At the r2SCAN meta-GGA level, rhombohedral BeCd3SeTe3 in No. 160 shows a softest optical mode frequency at q = 0 (negative if unstable) of 22.17 cm^-1.